DFT results

DFT (PBEsol) run on MoSTe, bismuth replacing tellurium (BiTe) in a sheet, 1 of 12 replaced finished: lattice constant a = 3.323 Å, height between the outermost atoms = 3.570 Å, mean distance from the doped site to its 3 nearest neighbours = 2.861 Å, change in area per atom = 0.578 %